Compound & Case & Theory & Wiberg bond order from Al to the ligand's phenolic O & Wiberg bond index between aluminum and the aqua ligand \\
\hline
[Al(C₆H₄O₂)₂(H₂O)₂]⁻ in aqueous solution & octahedral, singlet, ligand bound by 4 phenolic O; ligand, in any protonation state: catecholate & ωB97M-V/SMD//B3LYP-D4 with no outer waters & 0.45 & 0.29 \\